Formula	Symmetry	Case	Functional	Remark	Result
Si0.5Ge0.5(100)-(2×1), with one H on each dimer atom, then modified (H replaced by F: 1.6 per nm²)	-	recoil ejection of SiF from the surface, kick along the outward normal to the group SiF as a whole, which has 3 Si-Ge bonds to the surface and whose Si lies 1.53 Å below the highest atom, 1.22 nm² cell at 0 K, one trajectory after a recoil of 7.469 eV	r²SCAN molecular dynamics	-	surface-normal KE of SiF at 110.8 fs 0.87 eV; surface-normal KE of SiF at 139.3 fs 0.61 eV; surface-normal KE of SiF at 173.8 fs 0.44 eV
an isolated pair of neutral Br and I atoms	-	lowest electronic state found, classical scattering by the repulsive part of the potential, Br striking I at rest, by laboratory energy	scalar-relativistic r²SCAN	not checked against measurements	nuclear stopping cross section at 163 eV 413 eV Å²; nuclear stopping cross section at 489 eV 767 eV Å²; nuclear stopping cross section at 1630 eV 1400 eV Å²; nuclear stopping cross section at 4889 eV 2190 eV Å²
dissociation of adsorbed BHOH into adsorbed BOH and H on Mo(111)	-	-	rev-vdW-DF2	this method missed its lab check	energy barrier for the surface reaction from the adsorbed initial state 0.24 eV
the first transition state in the aqueous oxidation of the Si-Si bond of SiH(GeH3)(SiH3)-SiH3 (a cluster model of SiGe) by H2O2	-	3 further explicit waters, etchant at 1 mol/L, multistep oxidation; at this point: Si-O forms and 2 H transfers	B3LYP-D4/C-PCM	-	r(Si–Si_leaving) 2.357 Å; abs(ν_imag) 215 1/cm
4H-SiC	-	B dopant on a C site paired with a C vacancy defect (BC–VC), 4H polytype, charge +1, on the C site with 4 Si at 1.89 Å, atom: Si with 2 C at 1.85 to 1.86 Å and 1 B at 1.87 Å, 1.9 Å from the defect	r²SCAN ΔSCF	such values missed their lab check; the frozen core may make Si's shifts 10 to 20% too large	Si 2p binding energy shift with respect to the corresponding site in the pristine bulk -0.15 eV; Si 2p XPS chemical shift vs. the mean of all silicon sites in the defect-free crystal -0.13 eV; initial-state contribution to the Si 2p core-level shift relative to the same site in the perfect crystal 0.27 eV; final-state relaxation contribution to the Si 2p BE shift from the perfect-lattice value at the same site -0.42 eV
polar orthorhombic (space group No. 29, Pca2_1) HfO₂ containing Mo on 12.5% of cation sites and compensating cation-site vacancies on 6.25% of cation sites	-	σ = 0, Hf₂₆Mo₄O₆₄ SQS (one configuration), monodomain, direction 1 = longest axis, direction 3 = +P defined from the fluorite structure	HSE06	not checked against measurements	elastic stiffness constant C44 71 GPa; elastic stiffness constant C55 38 GPa; elastic stiffness constant C66 74 GPa
a-Al₂O₃ with an OH site density of 7.2 sites/nm²	-	reaction O-H* + IMe → O* and (IMe·H)* (IMe = 1,3-dimethylimidazol-2-ylidene), 1.11 nm² surface unit cell	ωB97M-V//r²SCAN+rVV10	not checked against measurements; one patch of a glass that a learned potential made; the slab has a lower form	ΔE_r for forming the adsorbed products from the non-interacting reactants -1.77 eV
Mo₃Si	Pm3̄n	O trapped at a vacancy of Si, O next to 4 Mo, one Mo atom moved from its own site to a site of Si, including the vacancy's formation, O taken from H2O with release of H2, removed Si referred to the pure element	PBEsol on rescaled r²SCAN geometries	not checked against measurements	solution energy without ZPE correction 4.87 eV; ΔE_sol (with r2SCAN ZPE correction) 4.66 eV
added Sn atom in a-TaC	-	inserted into the largest voids, then relaxed, average over sites	RPBE on r²SCAN geometries	not checked against measurements; a learned potential made the glass; the glass settled further at some sites	heat of solution relative to bulk Sn 1.50 eV
polar orthorhombic (Pca21) HfO2 with Ba on 3.12% of the cation sites and compensating vacancies on 1.56% of the O sites	-	(001) film at +1% biaxial strain, one quasi-random Hf31BaO63 cell, uniform polarization reversal with oxygen crossing the cation planes, through Pbcm	r²SCAN+rVV10	this method missed its lab check; real films switch at far lower fields	ideal coercive field from the steepest point of the switching energy profile, forward 18.7 MV/cm; E_c,int from the path's maximum slope, backward direction 17.8 MV/cm
the aqueous cleavage of the Si-O bond of SiF2-O in the ring SiF2O(SiH2O)4 (a cluster model of SiO2) by F⁻	-	3 further explicit waters, etchant at 1 mol/L, associative path	ωB97M-V/C-PCM//B3LYP-D4	this method missed its lab check	Gibbs free energy of association of the separated reactants into the reactant complex at 25 °C 31.5 kJ/mol; Gibbs free energy of the first intermediate (adduct) relative to the separated reactants at 25 °C -16.9 kJ/mol; free energy of the second transition state (formation of the Si–O bond) relative to the isolated reactants at 25 °C -0.1 kJ/mol; Gibbs free energy change from the separated reactants to the second intermediate, an adduct, at 25 °C -10.1 kJ/mol; Gibbs free energy of TS3 (3 H transfers) relative to the separated reactants at 25 °C 33.1 kJ/mol; Gibbs free energy of the third intermediate (adduct) relative to the separated reactants at 25 °C 14.2 kJ/mol
LuAl₂	Fd3̄m	0.2 at.% Al-rich	PBEsol + dilute-defect thermodynamics	the same calculation in r2SCAN missed its lab check on diffusion in compounds; a lower path may exist	Q_eff (300 °C, Lu interstitial, formation + migration) 6.84 eV
Ba2PdP3	P21/c	r2SCAN structure, axes a < b < c	PBEsol + Boltzmann transport with a constant mean free path	the same calculation in r2SCAN missed its lab check; without dispersion, so weakly bound layers or chains may lie too far apart; so anisotropic that a polycrystal's value can lie far from the mean	apparent Hall density at T = 295 K based on the magnitude of the average R_H 5.18 ×10²² cm⁻³; Hall mobility at 295 K normalized to a 1 nm mean free path 0.257 cm²/(V s)
gaseous InC11H29OSi2, the monomer of In2(CH2SiMe3)4(OiPr)2 (CH2SiMe3 has SMILES C[Si](C)(C)[CH2-])	-	from the crystal with space group P-1, 2 formula units per primitive cell	rev-vdW-DF2	-	electric dipole moment 2.28 D
dissociation of GeF₂Br₂ into GeF₂Br and Br in the gas phase	-	-	r²SCAN-D4//ωB97X-D3(BJ)	not checked against measurements	ΔE_diss(0 K) 3.23 eV
a-SiO₂ with an OH site density of 4.1 sites/nm²	-	reaction O-[C6H15Si]* + HfCl4 → O-HfCl3* + [C6H15Si]Cl at a full inhibitor layer of butyl(dimethylamino)dimethylsilane (bound by SiMe2(nBu)(NMe2) + H* → SiC6H15* + C2H7N; 2.1 per nm²), 1.45 nm² periodic slab, gas held at 10 Pa	transition-state theory on HSE06-D3(BJ)//r²SCAN+rVV10	not checked against measurements; one patch of a glass that a learned potential made; the slab has a lower form; with estimated vibrations	log10 of the first-order rate constant for reaction of the adsorbed species, in s⁻¹, at 250 °C -8.0